amorphous indium gallium zinc oxide with an atomic ratio of In:Ga:Zn = 2:1:1, In atom (bonded to 5 O at 2.09 to 2.16 Å), quenched, defect-free, sample ID 7; LAK on r²SCAN geometries (remark: such values missed their lab check, which had only other elements; a learned potential made the glass); C_Q(¹¹⁵In) 174 MHz
Ta substitution at Mo paired with a neighbouring H adatom, free-standing 2D 2H-MoSe2; rev-vdW-DF2; thermodynamically stable charge state with the Fermi level at mid-gap 0.00 e
a-SiO2 (4.1 OH/nm²), reaction [C8H10O2Si]H* + RuO4 → [C8H10O2Si]ORuO2(OH)* at a full inhibitor layer of trimethoxy(phenyl)silane (bound by SiPh(OMe)3 + H* → SiC8H11O2* + CH4O; 2.1 per nm²), cell footprint 1.45 nm², gas pressure set to 10 Pa; transition-state theory on optB88-vdW//r²SCAN+rVV10 (remark: not checked against measurements; one patch of a glass that a learned potential made; the slab has a lower form; with estimated vibrations); log10 of net reaction events per site per second at 150 °C, disregarding competing reactions -2.2; log10 of net reaction events per site per second at 250 °C, disregarding competing reactions -1.8; log10 of net reaction events per site per second at 350 °C, disregarding competing reactions -1.8
dissociation of AsCl2(SH)⁺ into AsCl2⁺ and SH in the gas phase; ωB97M-V//ωB97X-D3(BJ) (remark: not checked against measurements); dissociation energy D_0 1.36 eV
a free-standing (112) film of 8 cation layers cut from tetragonal (P42/nmc) Hf0.5Zr0.5O2, indexed on a 3.6 × 3.6 × 5.2 Å cell, Hf and Zr in alternate planes, with 1 H2O taken up on each face per 37 Å² cell; r²SCAN+rVV10 (remark: not checked against measurements; it may have no barrier to the lower form; sensitive to the arrangement of H; only metastable); layer-averaged bond length for cation layer 1 (layer 1 at the face with the higher vacuum level) 2.081 angstrom; layer-averaged bond length for cation layer 2 (layer 1 at the face with the higher vacuum level) 2.110 angstrom; layer-averaged bond length for cation layer 3 (layer 1 at the face with the higher vacuum level) 2.175 angstrom; layer-averaged bond length for cation layer 4 (layer 1 at the face with the higher vacuum level) 2.137 angstrom; layer-averaged bond length for cation layer 5 (layer 1 at the face with the higher vacuum level) 2.144 angstrom; layer-averaged bond length for cation layer 6 (layer 1 at the face with the higher vacuum level) 2.171 angstrom
WSi2 [No. 139], solute Li atoms, chemical potentials bounded by the elemental phases or spontaneous vacancy formation, competing compounds not considered; r2SCAN (remark: not checked against measurements; may not be converged with the cell's size; this route is in doubt); Q_int (equilibrium, W-rich, from the most stable site) 5.70 eV; Q_int (equilibrium, Si-rich, from the most stable site) 5.23 eV
CaNi2P2 [I4/mmm], r2SCAN structure; LAK + Boltzmann transport with a constant mean free path (remark: not checked against measurements); transverse ordinary magnetoresistance Δρ/ρ0 (three-axis mean, B × mean free path = 100 T·nm) 0.34 %; transverse ordinary magnetoresistance Δρ/ρ0 (three-axis mean, B × mean free path = 1000 T·nm) 16 %; longitudinal orbital MR ratio [ρ(B) − ρ(0)]/ρ(0) at Bℓ = 100 T nm, three-axis mean 0.17 %; longitudinal orbital MR ratio [ρ(B) − ρ(0)]/ρ(0) at Bℓ = 1000 T nm, three-axis mean 9.7 %
GaN, substitutional palladium on the gallium site (PdGa), overall spin moment 3 μB when the defect charge is 0, 2 μB when it is -1; HSE06 (remark: from an extrapolated curve; such barriers missed their lab check, and real ones can be far lower); classical activation energy for electron capture at charge 0, from the CC diagram 0.26 eV
gaseous Zn(EtCp), name: (ethylcyclopentadienyl)zinc; ωB97M-V without VV10//ωB97X-D3(BJ); permanent dipole moment (PDM) 0.43 D
clean (0001) face of Al2O3 in the alpha phase, surface Al atom (bonded to 3 O and H; 0.4 Å above the adsorbate-free surface's top heavy atom) beside intact adsorbed SiH2I2, θ = 0.73 nm⁻²; r²SCAN ΔSCF on r²SCAN+rVV10 geometries (remark: its lab check passed, but had no case like this; its calibration, in a metal, may not carry over; at best metastable, as a reacted form is lower); Al 2p3/2 binding energy (referenced to the vacuum level of the adsorbate-free surface, calibrated to one measured line) 79.17 eV
electron-induced dipolar dissociation of gaseous MoF2Cl into Cl⁻ and MoF2⁺; ωB97M-V//ωB97X-D3(BJ) (remark: not checked against measurements); thermodynamic threshold energy at 0 K 9.25 eV
clean Si(001)-2×1, reaction BCl3(g) → BCl2* + Cl* (dissociative adsorption; the two halves go to neighbouring atoms of two dimers in one row) at whichever two nearby dimer atoms give the lowest path (bare Si and bare Si), 2.36 nm² cell; rev-vdW-DF2//r²SCAN+rVV10 (remark: not checked against measurements); energy of adsorption before reaction, with negative values for bound states -1.12 eV; reaction energy ΔE, separated reactants → product, at the most favorable site found -2.16 eV
amorphous In-Ga-Zn oxide (In:Ga:Zn = 2:1:2), O atom (neighbours Ga at 1.83 Å (which has 4 O), Ga at 1.95 Å (5 O), In at 2.21 Å (6 O); 3.92 Å from the defect) at an O vacancy (charge 0; the missing O was bonded to 2 In, 1 Ga and 1 Zn; nearest metals Zn at 1.5 Å, In at 1.9 Å, Ga at 2.5 Å, In at 2.6 Å and Zn at 3.1 Å); r²SCAN ΔSCF (remark: not checked against measurements; a learned potential made the glass); EB(O 1s) − ⟨EB(O 1s, defect-free film)⟩ -0.13 eV
bare monoclinic HfO2(-111), reaction MoF6 → MoF5* + F* (dissociative adsorption), 1.31 nm² cell; HSE06-D3(BJ)//r²SCAN+rVV10 (remark: r2SCAN+rVV10 missed its lab check on barriers; a higher saddle may lie on the way; a lower path may exist; the saddle covers only a later part of the step); E_act, measured from the start of the reaction coordinate 0.87 eV; saddle-point energy relative to the separated reactants -3.35 eV; overall activation energy, largest rise from any state to a later one 0.87 eV
gas-phase reaction SiEt(OMe)3 → SiEt(OMe)2 + OMe; PBE0-D3(BJ); length of the Si-O bond to the dissociating ligand before dissociation 1.642 angstrom; Wiberg-Mayer bond order to the leaving group (total) 0.75; relaxed force constant of the bond that breaks 454 N/m; Bader charge of the leaving ligand in the reactant -0.83 e; bond snapping energy (electronic, unrelaxed fragments) 502 kJ/mol
amorphous In-Ga-Zn oxide (In:Ga:Zn = 5:1:6), In atom (bonded to 5 O; 3.76 Å from the defect) at an O vacancy holding one H (charge -1; as H on metal; the missing O was bonded to 2 In and 2 Zn; nearest metals Zn at 2.0 Å, Zn at 2.1 Å, In at 2.1 Å, In at 2.3 Å and In at 3.7 Å); LAK on r²SCAN geometries (remark: such values missed their lab check, which had only other elements; a learned potential made the glass; metals trap two of the electrons, and in HSE06 such forms are almost never as stable as charge +1; includes a lasting rearrangement of the glass); C_Q(¹¹⁵In) -232 MHz
cubic SrTiO3 [Pm-3m], Ge on Sr's site, with the pure elements as reservoirs; rev-vdW-DF2 with HSE06 band edges (remark: not checked against measurements); formation energy (EF = Eg/2) 4.72 eV; equilibrium charge state for a mid-gap Fermi level 2 e
clean Co(0001), O atom (in Cl2MoO; bonded to Mo, and to 2 Co of the surface) of reacted MoOCl4 (split into Cl2MoO (on Co) and 2 × Cl (on Co)), θ = 1.19 nm⁻²; PBEsol ΔSCF on r²SCAN+rVV10 geometries (remark: its lab check passed, but had no case like this; other products may be lower); O 1s core-level binding energy (CLBE, Fermi-level reference, aligned to one measured peak) 530.91 eV
Ti-terminated C49 TiSi2(010) / 3.2 O atoms per nm² / Si2-terminated C49 TiSi2(010) junction, layers listed bottom to top, close-packed directions aligned; PBEsol (remark: the same calculation in r2SCAN missed its lab check; an idealized interface); work of separation W_sep at the weakest plane 2.67 J/m^2
bixbyite In2O3, substitutional tin on the indium site (SnIn), Wyckoff 8a site, 6-fold coordinated by O, mean neighbour distance 2.18 Å; DD-RSH-CAM + a hydrogenic model with r²SCAN's band mass (remark: the host's gap may be too wide; this method missed its lab check); (0/+) level relative to the valence band maximum 3.65 eV; (0/+) level's depth below the conduction band minimum 0.03 eV
aqueous cleavage of the Si-Si bond of SiF-Si under the dimer of a nine-atom cage cut from Si(100) and capped with H (a cluster model of silicon) by HF, 3 additional explicit water molecules, 1 M etchant, associative mechanism; PBE0-D3(BJ)/SMD//B3LYP-D4 (remark: this method missed its lab check); Δ‡G at 25 °C (greatest increase from the reactants or any preceding local minimum) 89.7 kJ/mol; log10 of the Eyring rate constant per bond (s⁻¹) at 25 °C and 1 M etchant -2.9
wurtzite Al0.75Sc0.25N doped with Hf (6.25% of cation sites), charge-compensated by cation vacancies (2.08% of cation sites), σ = 0, single SQS configuration, Al32Sc12Hf3N48; LDA (remark: the same calculation in r2SCAN+rVV10 missed its lab check); ε∞,⊥ 5.38; optical dielectric constant along the c-axis 5.76
I adlayer on the mixed Hf/N-terminated HfN(100) surface, surface cell area 1.03 nm²; r²SCAN+rVV10//rev-vdW-DF2 (remark: not checked against measurements; the program warned about an electronic state); E_f per adsorbate at 1.0 nm⁻² (average, referenced to I2(g)) -3.01 eV; E_f per adsorbate at 1.9 nm⁻² (average, referenced to I2(g)) -2.91 eV; E_f per adsorbate at 2.9 nm⁻² (average, referenced to I2(g)) -2.83 eV; E_f per adsorbate at 3.9 nm⁻² (average, referenced to I2(g)) -2.78 eV; E_f per adsorbate at 4.9 nm⁻² (average, referenced to I2(g)) -2.76 eV; E_f per adsorbate at 5.8 nm⁻² (average, referenced to I2(g)) -2.59 eV
3C-SiC [F-43m], Ge on C's site, neutral, 1e20 defects/cm³; r²SCAN + T-matrix and Boltzmann transport (remark: this method missed its lab check); ⟨τph-def⁻¹⟩ at 2 THz (mass difference only) 0.35 ns⁻¹; ⟨τph-def⁻¹⟩ at 3 THz (mass difference only) 2.3 ns⁻¹; ⟨τph-def⁻¹⟩ at 4 THz (mass difference only) 11 ns⁻¹; ⟨τph-def⁻¹⟩ at 6 THz (mass difference only) 190 ns⁻¹; ⟨τph-def⁻¹⟩ at 8 THz (mass difference only) 120 ns⁻¹; ⟨τph-def⁻¹⟩ at 12 THz (mass difference only) 59 ns⁻¹